* BiHg4Se2Cl5 in P21/c: r2SCAN+rVV10 shifted to the HSE06 gap long-wavelength index of refraction 2.35, optical dielectric constant 5.54, index of refraction n for 589 nm light 2.52, optical anisotropy Δn in the long-wavelength limit 0.196, refractive-index anisotropy at 589 nm 0.273, Abbe value 10
* Cu<sub>3</sub>(AsO<sub>4</sub>)<sub>2</sub> (copper(II) orthoarsenate) in #2: r2SCAN shifted to the HSE06 gap long-wavelength index of refraction 1.91, optical dielectric constant 3.64, index of refraction n for 589 nm light 1.96, optical anisotropy Δn in the long-wavelength limit 0.191, refractive-index anisotropy at 589 nm 0.227, Abbe value 24; vs expt.: Cu3(AsO4)2 (lammerite, P21/c): refractive index = 1.9 (at 589 nm)